Computed values

| Formula | Space group | System | Theory | Mean radial displacement of the defect's first coordination shell (positive outward) [angstrom] | Largest displacement of a host atom [angstrom] |
|---|---|---|---|---|---|
| Hf2ZrCN2 | P3m1 | neutral Hf_{Zr} center, 24-atom cell | PBEsol | -0.022 | 0.028 |
| ordered In1.5Ga0.5O3 | R3 | neutral V_{In} center (site 1 of 3), 40-atom cell | PBE | 0.161 | 0.215 |
| Ca2Si3C | R32 | neutral V_{Ca} center (next to 4 C, 6 Ca and 10 Si), 24-atom cell | PBE | -0.029 | 0.192 |
| Ta3B4 | Immm | neutral V_{Ta} center (7-fold site), 35-atom cell | r2SCAN | -0.034 | 0.079 |
| Ti4CN3 | P4/mmm | neutral V_{Ti} center (next to 4 C and 2 N), 32-atom cell | PBEsol | 0.043 | 0.108 |
| GeSi5C6 | P3m1 | neutral V_{C} center (site 4 of 6), 48-atom cell | PBEsol | 0.004 | 0.128 |
| V6AlSb | Pm-3 | neutral antisite vanadium on the antimony sublattice, 32-atom cell | PBE | -0.098 | 0.098 |
| spinel zinc gallate | Fd-3m | neutral V_{O} center, 28-atom cell | PBEsol | -0.098 | 0.335 |
| ScZr2CN2 | P3m1 | neutral V_{C} center, 24-atom cell | PBEsol | 0.084 | 0.091 |
| ThOSe (thorium oxyselenide) | P4/nmm | neutral V_{O} center, 24-atom cell | r2SCAN | 0.046 | 0.052 |
| CaWO4 | I41/a | neutral Ca vacancy, 24-atom cell | PBE | 0.120 | 0.223 |
| InAl2BP4 | P3m1 | neutral V_{Al} center (site 2 of 2), 32-atom cell | r2SCAN | -0.037 | 0.229 |
| Ba2CaWO6 (barium calcium tungstate) | I4/m | neutral V_{Ba} center, 40-atom cell | PBEsol | 0.140 | 0.273 |
| ZnSnO3 | R32 | neutral Zn vacancy, 40-atom cell | PBEsol | 0.127 | 0.197 |
| In3GaTe2Se2 | P3m1 | neutral In-on-Te antisite (next to 3 In), 32-atom cell | PBE+D3(BJ) | -0.305 | 0.324 |
| zinc-blende indium arsenide | F-43m | neutral V_{As} center, 32-atom cell | PBEsol | -0.303 | 0.303 |
| RbLaS2 | R-3m | neutral V_{S} center, 28-atom cell | PBEsol | 0.126 | 0.126 |
| Ir2NiSi6 | C2/m | neutral Ni-on-Si antisite (next to 2 Ir, 2 Ni and 6 Si), 36-atom cell | PBEsol | -0.013 | 0.101 |
| ordered Sn0.125Si0.375Ge0.5 | Amm2 | neutral V_{Sn} center, 32-atom cell | PBE | -0.323 | 0.597 |
| PbBr2 (lead(II) bromide) | P3m1 | neutral V_{Br} center (site 2 of 6), 36-atom cell | r2SCAN+rVV10 | -0.276 | 0.403 |
| rhombohedral ZnIn2S4 | R3m | neutral Zn vacancy, 28-atom cell | PBE+D3(BJ) | 0.139 | 0.214 |
| Al4PAsSb2 | P1 | neutral Sb-on-P antisite, 32-atom cell | PBEsol | 0.218 | 0.236 |
| ordered Ga0.75Al0.25Sb0.5As0.5 | Pmm2 | neutral Sb_{Al} center (next to 4 Sb), 32-atom cell | r2SCAN | 0.238 | 0.346 |
| ordered LiTa0.5Nb0.5O3 | Amm2 | neutral Nb_{Li} center, 30-atom cell | PBE | -0.068 | 0.278 |
| Ba2WReO6 | Fm-3m | neutral V_{O} center, 30-atom cell | PBEsol | -0.087 | 0.125 |
| ordered Mg0.25Zn0.75O | I-42m | neutral V_{Zn} center (site 2 of 2), 32-atom cell | PBEsol | 0.276 | 0.276 |
| ordered Hf0.5Ti0.5N | P4/mmm | neutral V_{Hf} center, 32-atom cell | PBE | 0.024 | 0.112 |
| TiWTaC3 | Imm2 | neutral C vacancy (site 3 of 3), 30-atom cell | PBEsol | 0.083 | 0.099 |
| Ga2AlSb3 | P3m1 | neutral V_{Sb} center (site 2 of 6), 36-atom cell | PBEsol | -0.611 | 1.158 |
| AuAg9In2 | P4/mmm | neutral Au_{In} center, 24-atom cell | r2SCAN | -0.020 | 0.033 |
| ordered Hf0.5Ti0.5Si2 | Amm2 | neutral V_{Si} center (site 3 of 4), 30-atom cell | PBEsol | -0.017 | 0.087 |
| Ge3As4 | P-43m | neutral V_{As} center, 28-atom cell | PBE | -0.293 | 0.299 |